Computed values

r2SCAN+U gives hexagonal BaCoSiO₄ (barium cobalt orthosilicate) (P6₃, hexagonal) an electron effective mass in the ab plane of 0.70 mₑ and a conduction-band effective mass along c of 0.62 mₑ.